Calculations on ZrSi4C5 (I-4) with r2SCAN meta-GGA yield a mass density of 3.841 g/cm³, a mean nearest-neighbour (NN) spacing of 1.917 Å, a unit-cell edge length a of 7.082 Å, a c lattice constant of 4.545 Å and a Zr-site bond length averaged over the 4 nearest neighbours of 2.168 Å.
With r²SCAN+rVV10, we obtain for 1T-palladium disulfide a mass density of 5.390 g/cm³, a mean nearest-neighbour (NN) spacing of 2.395 Å, a unit-cell edge length a of 3.558 Å, a c lattice constant of 4.792 Å and a S-site bond length averaged over the 3 nearest neighbours of 2.395 Å. Experiment gives PdS2 (Pbca) a density of 4.91 g/cm³.
With r2SCAN meta-GGA, we obtain for Mg6HfZr2In3 (C2/m) a mass density of 5.536 g/cm³, a mean nearest-neighbour (NN) spacing of 3.067 Å, a unit-cell edge length a of 10.92 Å, a b lattice parameter of 6.140 Å, a c lattice constant of 7.620 Å and a conventional unit-cell parameter β of 92.07 deg.
Calculations on Hf5Zn (P-62m) with r2SCAN meta-GGA yield a mass density of 12.65 g/cm³, a mean nearest-neighbour (NN) spacing of 3.034 Å, a unit-cell edge length a of 5.399 Å, a c lattice constant of 4.982 Å and a Hf-site bond length averaged over the 12 nearest neighbours of 3.100 Å.
With r2SCAN meta-GGA, we obtain for BIn3N3P (Amm2) a mass density of 6.013 g/cm³, a mean nearest-neighbour (NN) spacing of 1.911 Å, a unit-cell edge length a of 3.497 Å, a b lattice parameter of 6.840 Å, a c lattice constant of 9.891 Å and an average bond length from In to its 3 closest atoms of 2.169 Å.
With r2SCAN meta-GGA, we obtain for BaPb3SbSe2Br (Immm) a mass density of 6.841 g/cm³, a mean nearest-neighbour (NN) spacing of 3.088 Å, a unit-cell edge length a of 6.384 Å, a b lattice parameter of 6.612 Å, a c lattice constant of 12.87 Å and an average bond length from Ba to its 6 closest atoms of 3.272 Å.
Calculations on TlGeSbI6 (P312) with r2SCAN meta-GGA yield a mass density of 4.893 g/cm³, a mean nearest-neighbour (NN) spacing of 3.069 Å, a unit-cell edge length a of 7.709 Å, a c lattice constant of 7.650 Å and an I-site bond length averaged over the 2 nearest neighbours of 3.028 Å.
Calculations on ZrTi2TaN4 (R3m) with r2SCAN meta-GGA yield a mass density of 8.457 g/cm³, a mean nearest-neighbour (NN) spacing of 2.164 Å, a unit-cell edge length a of 3.082 Å, a c lattice constant of 30.36 Å and a Ta-site bond length averaged over the 6 nearest neighbours of 2.183 Å.
With r2SCAN meta-GGA, we obtain for NbSb (P213) a mass density of 8.868 g/cm³, a mean nearest-neighbour (NN) spacing of 2.771 Å, a unit-cell edge length a of 5.438 Å and a Sb-site bond length averaged over the 13 nearest neighbours of 3.123 Å.
Calculations on CdPbN2 (I-42d) with r2SCAN meta-GGA yield a mass density of 8.489 g/cm³, a mean nearest-neighbour (NN) spacing of 2.210 Å, a unit-cell edge length a of 5.175 Å, a c lattice constant of 10.16 Å and a Pb-site bond length averaged over the 4 nearest neighbours of 2.193 Å.
Calculations on Cd2Pb2S3Se (Pmm2) with r2SCAN meta-GGA yield a mass density of 5.429 g/cm³, a mean nearest-neighbour (NN) spacing of 2.651 Å, a unit-cell edge length a of 4.344 Å, a b lattice parameter of 4.445 Å, a c lattice constant of 12.90 Å and a Pb-site bond length averaged over the 4 nearest neighbours of 2.867 Å.
Calculations on InNbO3 (R3m) with HSE06 hybrid DFT yield a mass density of 6.183 g/cm³, a mean nearest-neighbour (NN) spacing of 2.014 Å, a unit-cell edge length a of 5.772 Å, a c lattice constant of 7.140 Å and an In-site bond length averaged over the 12 nearest neighbours of 2.909 Å.
With r2SCAN meta-GGA, we obtain for Ba2BiBr (C2/m) a mass density of 5.356 g/cm³, a mean nearest-neighbour (NN) spacing of 3.496 Å and an average bond length from Bi to its 6 closest atoms of 3.466 Å.
With r2SCAN meta-GGA, we obtain for ScAl2N3 (Imm2) a mass density of 3.341 g/cm³, a mean nearest-neighbour (NN) spacing of 1.924 Å, a unit-cell edge length a of 3.191 Å, a b lattice parameter of 9.699 Å, a c lattice constant of 4.527 Å and an Al-site bond length averaged over the 4 nearest neighbours of 1.907 Å.
Calculations on LuGaTe3 (Cmc2_1) with r²SCAN+D3(BJ) yield a mass density of 6.333 g/cm³, a mean nearest-neighbour (NN) spacing of 2.690 Å, a unit-cell edge length a of 4.217 Å, a b lattice parameter of 22.30 Å, a c lattice constant of 6.999 Å and a Lu-site bond length averaged over the 6 nearest neighbours of 3.006 Å.
Calculations on FeSi-type manganese monosilicide with r2SCAN meta-GGA yield a mass density of 5.830 g/cm³, a mean nearest-neighbour (NN) spacing of 2.319 Å, a unit-cell edge length a of 4.556 Å and a Mn-site bond length averaged over the 13 nearest neighbours of 2.607 Å. When it is measured, the density is 5.85 g/cm³ (X-ray) and a = 4.557 Å (cubic).